DFT results

Within r2SCAN, Be-doped InAlP2 (P-4m2, 3.12% of In sites substituted, 3.4×10²⁰ cm⁻³) (neutral dopants arranged periodically in an ordered alloy, cell fixed to the undoped r2SCAN cell) (remark: not checked against measurements) is found to have a SOC-induced change in E_VBM − EF (undoped host, rigid-band approximation, same hole concentration) of 0.024 eV. Within r2SCAN, crystalline GaP (F-43m) containing 6.25 Ge_Ga impurities per hundred Ga sites (1.5×10²¹ cm⁻³) (regularly spaced neutral dopants, constrained to the pristine r2SCAN cell) (remark: not checked against measurements) is found to have a spin-orbit correction to the Fermi energy measured from the conduction band minimum of the undoped host with rigid bands at the same electron density of 0.000 eV.